Calculated properties

crystal	symmetry	case	theory	remark	result
CaPbCl4	P4/mmm	-	SevenNet-0 (machine-learned potential)	-	lowest ω_opt(Γ) (< 0 if imaginary) 21.30 cm^-1
ZnSc4P4S	R3m	-	vdW-DF-C09	-	conduction-band effective mass 3.51 m₀
ordered HfSn0.5Ge0.5O4	I-4m2	-	r2SCAN+D3(BJ)-ATM	-	conduction-band effective mass 0.45 m₀
ordered Ba0.5Sr0.25Ca0.25S	Cmmm	-	DFT-PBEsol	doubtful	conduction-band effective mass 0.42 m₀
RbK2Cu3AsP	R3m	-	DFT-PBEsol	-	enthalpy of formation -0.29 eV atom⁻¹
In2Ga4PAs5	Pmm2	-3.6% axial strain in the [001] direction	DFT (LDA)	-	average volume per atom 23.2 Å3/atom
Sc6YN7	I4/mmm	-	DFT-HSE06	-	computed VBM–CBM gap 0.88 eV
Rb2LuInI6	Fm-3m	-	DFT-r2SCAN	-	conduction-band effective mass 0.36 m₀
ordered Rb0.5Na0.5MgBi	P4mm	-	DFT-r2SCAN	-	density 4.722 g cm⁻³; mean nearest-neighbour distance 3.176 angstrom; a-axis length 4.813 angstrom; unit-cell edge length c 8.730 angstrom; mean Bi-site bond distance (CN = 4) 2.981 angstrom
MnAg2	P4/nmm	-	optB88-vdW	not the ground state	electronic DOS in a window of about ±0.2 eV centered on the Fermi energy 0.430 states/eV per atom; largest local magnetic moment (spin contribution) 3.260 μ_B
PbCd3Se2Te2	Cm	-	rev-vdW-DF2	-	enthalpy of formation -0.41 eV atom⁻¹
ordered Si0.5Ge0.5O2	Cc	biaxial ε∥ = +0.8%, (001) plane	r2SCAN0	-	computed VBM–CBM gap 7.80 eV
NbO (niobium monoxide)	P4/nmm	-	DFT-PBEsol	-	lowest ω_opt(Γ) (< 0 if imaginary) -213.9 cm^-1
Ag4Hg	Immm	-	DFT-PBEsol	-	average volume per atom 17.4 Å3/atom
NaCuS	P6_3/mmc	-	DFT-PBEsol	-	lowest ω_opt(Γ) (< 0 if imaginary) 63.40 cm^-1; Tr(κL)/3 at room temperature 3.629 W/m·K; κ_lat ⊥ c at room temperature 4.787 W/m·K; phonon thermal conductivity along the c-axis at room temperature 1.313 W/m·K; isotropic average of the lattice thermal conductivity tensor at room temperature in the absence of isotopic disorder 3.672 W/m·K
La2ZnAl3	R-3m	-	DFT-HSE06	-	computed VBM–CBM gap 0.00 eV